Calculated properties

compound & space group & system & method & remark & result \\
\hline
rhombohedral V$_{2}$Ti$_{2}$C$_{3}$N & R$\bar{3}$m & neutral vanadium vacancy defect ($\mathrm{Va_{V}}$), 32-atom host supercell & DFT-HSE06 & - & DOS near E$_{F}$ (about ±0.4 eV) 0.227 states/eV per atom \\
monoclinic VZr$_{2}$Hf$_{2}$N$_{5}$ & C2/m & - & DFT-r2SCAN & doubtful & net magnetic moment μ 0.15 μB/atom \\
Ti2Ta2Zn & Fmmm & (010) surface, 6.5 Å film & DFT-PBEsol & - & vacuum work function 4.50 eV \\
tetragonal Al$_{2}$ScLa (110) & P4/mmm & 12.5 Å thick & DFT-PBEsol & - & vacuum work function 3.30 eV \\
TaMnIrRh & I-4m2 & neutral Ir-on-Ta antisite, 32-atom cell & DFT (LDA) & - & DOS near E$_{F}$ (about ±0.4 eV) 0.847 states/eV per atom; spin polarization near the Fermi level 10.71 %; total spin magnetic moment of the cell 0.381 μ_B; maximum local spin moment 2.737 μ_B \\
Cu5AlP & P4/mmm & neutral Al vacancy, 28-atom cell & r2SCAN+D3(BJ)-ATM & - & DOS near E$_{F}$ (about ±0.4 eV) 0.301 states/eV per atom \\
cubic RuMnTiSi & F$\bar{4}$3m & neutral C at an interstitial site ($\mathrm{C_{i}}$), 32 atoms per supercell, pure elements as reference & MACE-MPA-0 (machine-learned potential) & - & ΔE$_{f}$ 1.84 eV \\
manganese disilicide & - & (001) slab, thickness of about 15 Å, with substitution of the outermost Si by Au & HSEsol & - & DOS near E$_{F}$ (about ±0.2 eV) 0.296 states/eV per atom; spin polarization near the Fermi level 2.63 %; maximum local spin moment 3.325 μ_B \\
orthorhombic TaTi$_{2}$Si$_{6}$ & C222 & neutral Ta-on-Ti antisite (TaTi), 36-atom host supercell & DFT-PBEsol & - & DOS near E$_{F}$ (about ±0.4 eV) 0.291 states/eV per atom \\
trigonal ordered PtS$_{0.75}$Te$_{1.25}$ & P3m1 & I substitutional on Te (ITe) (site 2 of 5), 1-in-20 replacement & r2SCAN+rVV10 & - & substitutional energy 0.60 eV \\
monoclinic PtGeSb (001) & P2$_{1}$/c & 5.8 Å thick & DFT-HSE06 & - & calculated E$_{g}$ 0.00 eV \\
trigonal ordered Zr$_{0.5}$Ti$_{0.5}$As & P$\bar{3}$m1 & - & DFT (LDA) & - & DOS near E$_{F}$ (about ±0.2 eV) 0.376 states/eV per atom \\
Ga3NPSb & C2 & - & mTASK & - & DOS near E$_{F}$ (about ±0.4 eV) 0.162 states/eV per atom \\
monoclinic AgRhPd & P2/m & - & r2SCAN+rVV10 & - & cell volume per atom 15.0 A^3/atom \\
Sc6ReO12 & R-3 & (11-20) surface, 9.2 Å film & HISS & doubtful: it includes the strain energy of another functional's geometry & γ$_{surf}$ 1.30 J m⁻² \\
rhombohedral AlLa$_{3}$N & R$\bar{3}$m & As substitutional on N (AsN), 1-in-7 replacement & DFT-r2SCAN & - & lattice parameter a 7.328 angstrom; unit-cell parameter c 8.969 angstrom; average bond length at the dopant site (6 nearest neighbors) 2.829 angstrom; ΔV/V (per-atom volumes) 4.832 % \\
monoclinic CoZr$_{2}$Ge$_{2}$ & C2/m & - & r2SCAN+rVV10 & - & heat of formation -0.78 eV per atom \\
tetragonal Al$_{2}$InAg$_{3}$Se$_{6}$ & I$\bar{4}$ & Pb substitutional on Al (PbAl) (site 3 of 3), 1-in-4 replacement & OFR2 & doubtful: it includes the strain energy of another functional's geometry & substitutional energy 2.01 eV \\
monoclinic ordered In$_{0.5}$Ga$_{0.5}$AlO$_{3}$ & C2/c & - & DFT-HSE06 & - & calculated direct gap E$_{g}$,dir 3.560 eV \\
Ga5Al2PAs6 & I-4m2 & Sn substituting for As (site 2 of 3), 1 in 12 & DFT-r2SCAN & doubtful & substitutional energy 1.79 eV \\
Mg2SeI2 & R-3m & sheet, 3 layers & r2SCAN+D3(BJ) & - & VBM depth below vacuum 6.42 eV \\
monoclinic HfLi$_{2}$Na$_{2}$O$_{4}$ & C2/m & - & DFT-PBEsol & doubtful & harmonic average of the effective mass of holes over crystal directions 1.345 m0 \\
tetragonal magnesium aluminate & I4$_{1}$/amd & Br substitutional on O (BrO), 1-in-16 replacement & DFT-PBEsol & - & substitutional energy 8.25 eV \\
Co2PtPd & P4/mmm & (110) surface, 9.3 Å film & DFT-PBEsol & - & net magnetic moment μ 1.16 μB/atom \\
tetragonal AlTi$_{8}$ & I4/mmm & - & SOGGA & - & DOS near E$_{F}$ (about ±0.4 eV) 1.366 states/eV per atom \\
B20 nickel monosilicide & - & Pd substitutional on Si (PdSi), 1-in-16 replacement & DFT (LDA) & doubtful: it includes the strain energy of another functional's geometry & substitutional energy -1.45 eV \\
W4MoC5 & P-6m2 & Ta substituting for W (site 1 of 2), 1 in 16 & r2SCAN+SOC & doubtful: it includes the strain energy of another functional's geometry & substitutional energy -0.27 eV \\
monoclinic WTa$_{3}$B$_{4}$ & Cm & - & RPA@r2SCAN & - & enthalpy of mixing ΔH$_{mix}$ from the Cmcm end members WB and TaB -9.965 meV/atom \\
trigonal Ru$_{3}$Nb$_{2}$Ti (10$\bar{1}$0) & P$\bar{3}$m1 & 7.6 Å thick & vdW-DF3-opt2 & - & vacuum work function 4.15 eV \\
hexagonal AlCo$_{3}$Sc$_{2}$ (10$\bar{1}$0) & P6$_{3}$/mmc & 8.7 Å thick & DFT-HSE06 & doubtful: it includes the strain energy of another functional's geometry & γ$_{surf}$ 0.49 J m⁻² \\
orthorhombic SrBa$_{2}$S$_{3}$ (001) & Immm & 13.2 Å thick & DFT-r2SCAN & - & VBM depth below vacuum 3.87 eV \\
orthorhombic Cu$_{2}$Sr$_{3}$O$_{5}$ & Immm & - & DFT-PBEsol & - & minimum optical phonon frequency ω$_{min}$ at the Γ point (imaginary modes negative) 85.02 1/cm \\